Computed values

amorphous form of InGaZnO4, 12 O atoms (those within 4 Å of the defect) at an O vacancy (charge +2; the missing O was bonded to 2 In and 2 Zn; nearest metals Zn at 2.2 Å, In at 2.4 Å, In at 2.4 Å, Ga at 3.0 Å and Zn at 3.5 Å)
functional: r²SCAN
remark: not checked against measurements; a learned potential made the glass; includes a lasting rearrangement of the glass; without the cell's charged background, about 0.2 eV higher per unit of positive charge
initial-state contribution to the mean oxygen 1s binding-energy shift from the same atoms in the absence of the defect: 0.17 eV

amorphous SiO2 surface bearing 4.1 OH per square nanometre, etch step (*O)2SiF2 + HF(g) → (*O)SiF3 + *OH (HF breaking the Si-O back bond), site with one Si atom initially bonded to two F (1.58, 1.58 Å) and two O (1.59, 1.61 Å), 1.45 nm² surface cell
functional: rev-vdW-DF2//r2SCAN+rVV10
remark: r2SCAN+rVV10 missed its lab check on barriers; one patch of a glass that a learned potential made; one site of one small amorphous model; the surface is metastable, as it has a lower form
reaction barrier with respect to the adsorbed reactant: 0.73 eV
ETS relative to the separated reactants: 0.46 eV
activation energy of the reverse reaction: 0.71 eV
overall activation barrier (maximum energy increase from any state to a subsequent one): 0.73 eV